{"compound": "tetragonal Ni2GaSi", "space_group": "P4/mmm, tetragonal", "system": "Pd_Ni, sublattice concentration 1/16", "method": "HSE06", "ΔE_sub [eV]": 0.11}
{"compound": "orthorhombic La2Ir5Ni5", "space_group": "Pmmm, orthorhombic", "system": "Pt_Ir (next to 4 Ir and 4 Ni), sublattice concentration 1/10", "method": "r²SCAN", "ΔE_sub [eV]": -0.42}